Simulation summary

We ran DFT-HSE06 on neutral niobium on the aluminum site in aluminum orthoniobate in No. 13 (48-atom supercell, referenced to the pure elements) (remark: doubtful: it includes the strain energy of another functional's geometry) and found that its formation enthalpy is 2.79 eV.